Simulation summary

compound; system; method; substitution energy [eV]
niggliite (PtSn); Pt-site Ni, on 1 of 16 sublattice sites; SevenNet-0 (machine-learned potential); 0.6